According to PBEsol on rescaled r²SCAN geometries, the bound F–vacancy pair, with the vacancy on the N site, in cubic ZrN (zirconium(III) nitride) (space group No. 225) (F next to 6 Zr) (remark: not checked against measurements) has a binding energy of interstitial F to the vacancy (positive if they attract, without zero-point energy) of 3.25 eV and a binding energy of interstitial F to the vacancy (positive if they attract, with zero-point energy from r2SCAN) of 3.31 eV.
According to r²SCAN on HSE06 geometries, a defect pair of an As atom occupying a Si lattice site and an Al atom occupying a Si lattice site (As_Si–Al_Si) in α-quartz silicon(IV) oxide (space group No. 154) (charge +1, spin 1/2, about C1 symmetry, nucleus: Al with 4 O at 1.68 to 1.81 Å, part of the defect, 1.81 Å from the atom with the most spin) (remark: HSE06, which gave the structure, may spread the hole too far; the isotropic part lacks core polarization) has an isotropic ²⁷Al hyperfine coupling a of -26.3 MHz and an axial ²⁷Al hyperfine coupling b (A∥ = a + 2b) of 0.41 MHz.
According to LAK on r²SCAN geometries, an O atom (of a hydroxyl; neighbours Zn at 1.92 Å (which has 4 O), In at 2.06 Å (5 O); H at 0.991 Å; 0.99 Å from the defect) at interstitial H (charge -1; as a hydroxyl; nearest metals Zn at 2.4 Å, Ga at 2.5 Å, In at 2.5 Å, In at 3.0 Å and Ga at 3.2 Å) in amorphous phase of In-Ga-Zn-O with 2:2:1 cation stoichiometry (remark: such values missed their lab check; a learned potential made the glass; it may ionize in a larger cell; metals trap two of the electrons, and in HSE06 such forms are almost never as stable as charge +1) has a quadrupole coupling C_Q of ¹⁷O of 4.70 MHz and a field-gradient asymmetry η of 0.85.
According to rev-vdW-DF2//r²SCAN+rVV10, the reaction Cl* + H* → HCl(g) (recombinative desorption) with one atom from each of two neighbouring top atoms that aren't dimerised (SiH-Cl and GeH-H) on H-terminated Si(001)-(2×1) except at the reaction site (2.36 nm² cell) (remark: r2SCAN+rVV10 missed its lab check on barriers; a lower path may exist) has an activation barrier of 1.82 eV and a reverse barrier (from the adsorbed products) of 1.23 eV.